{"formula": "VRh3", "sg": "Pm-3m", "case": "(311) surface, 6.8 Å film", "xc": "r2SCAN", "work function [eV]": 4.46}
{"formula": "tetragonal WPtNi2", "sg": "I-4m2", "xc": "vdW-DF3-opt1", "density of states within about 0.2 eV of the Fermi level [states/eV per atom]": 0.672, "mean Fermi velocity [10⁵ m/s]": 3.126}
{"formula": "tetragonal Au4Cu4Ge(001) surface", "sg": "I4/mmm", "case": "3.8 Å film", "xc": "r2SCAN", "mean distance to the nearest neighbour [Å]": 2.572, "distance between the film's outermost nuclei [Å]": 2.022, "shortest distance between two atoms [Å]": 2.444}
{"formula": "monoclinic NbTe2", "sg": "C2/m", "case": "Cd substituting for Nb (site 2 of 2), 1 in 9", "xc": "PBEsol", "density of states within about 0.4 eV of the Fermi level [states/eV per atom]": 0.440}
{"formula": "orthorhombic Pt2Cu", "sg": "Cmcm", "xc": "rev-vdW-DF2", "density of states within about 0.2 eV of the Fermi level [states/eV per atom]": 1.002}
{"formula": "monoclinic CaMg5AlIn", "sg": "C2/c", "xc": "PBEsol", "bulk modulus [GPa]": 39}
{"formula": "triclinic Fe2Co3Pt3Ni4", "sg": "P-1", "xc": "EAM (force field)", "transverse speed of sound in a polycrystal [km/s]": 1.996, "elastic Debye temperature [K]": 295.6}
{"formula": "monoclinic Ta3W2Mo(100) surface", "sg": "P2/m", "case": "5.6 Å film", "xc": "HSE06", "density of states within about 0.2 eV of the Fermi level [states/eV per atom]": 0.750}
{"formula": "tetragonal MgLaZnIn2", "sg": "I-4m2", "case": "neutral zinc vacancy (V_Zn), 25-atom cell", "xc": "r2SCAN", "density of states within about 0.4 eV of the Fermi level [states/eV per atom]": 0.417}
{"formula": "orthorhombic RhPt5(100) surface", "sg": "Cmmm", "case": "3.9 Å film", "xc": "r2SCAN", "work function [eV]": 5.70}
{"formula": "rhombohedral Po(10-10) surface", "sg": "R-3m", "case": "8.2 Å film", "xc": "HSE06", "density of states within about 0.2 eV of the Fermi level [states/eV per atom]": 0.250}
{"formula": "tetragonal W2Ir9Pd", "sg": "P4/mmm", "case": "copper substituting for palladium (Cu_Pd), 1 in 4", "xc": "r2SCAN", "substitution energy [eV]": -0.11}
{"formula": "RbKMn2F6", "sg": "I-42m", "xc": "DD-RSH-CAM", "remark": "not the ground state", "magnetic moment [μB per atom]": 1.00}
{"formula": "hexagonal Sc4InGaN2(11-20) surface", "sg": "P-6m2", "case": "6.4 Å film", "xc": "r2SCAN", "density of states within about 0.2 eV of the Fermi level [states/eV per atom]": 0.648}
{"formula": "Zr2VS4Te2", "case": "phosphorus substituting for tellurium (P_Te) (next to 2 V and 1 Zr) in a sheet, 1 in 6", "xc": "r2SCAN", "lattice constant a [Å]": 3.635, "lattice constant b [Å]": 19.05, "height between the outermost atoms [Å]": 3.853, "mean distance from the doped site to its 3 nearest neighbours [Å]": 2.410, "change in area per atom [%]": -0.440}
{"formula": "cubic NbMnFeAl(110) surface", "sg": "F-43m", "case": "10.4 Å film", "xc": "TASK", "density of states within about 0.2 eV of the Fermi level [states/eV per atom]": 0.487, "spin polarisation near the Fermi level [%]": -21.01, "largest spin moment on one atom [μB]": 3.720}